Computed values

Crystal & Case & Functional & net charge of the reacting Mg atom from Bader analysis of the transition state [e] \\
\hline
α-cristobalite SiO2(101) with 4.9 Q3 silanols (single Si-OH) per nm² & reaction O-Mg(C5H5)* + H2O + H2O → O-Mg(OH)* + CpH + H2O (co-reactant's ligand exchange; following O-H* + MgCp2 → O-Mg(C5H5)* + CpH; the grafted Mg is bonded to one O and one OH of the surface), surface cell area 1.63 nm² & r2SCAN+rVV10 & 1.75 \\